Computed values

PBEsol gives Sc3N2 [P-3m1, #164] (under biaxial strain of +0.5% in the (0001) plane) (remark: without LO-TO splitting) a top zone-centre optical mode of 536 cm⁻¹. PET-OMat-S (machine-learned potential) predicts that CaIn2SnO6 [R3, #146] (P = 12 GPa) (remark: without LO-TO splitting) has a top zone-centre optical mode of 637 cm⁻¹. PET-MAD-S 1.6 (machine-learned potential) predicts that hcp Ru (-2% [1-100] uniaxial strain) (remark: without LO-TO splitting) has a top zone-centre optical mode of 225 cm⁻¹. EAM (force field) gives FeCo3Pt2 [P2/m, #10] (remark: without LO-TO splitting) a top zone-centre optical mode of 280 cm⁻¹.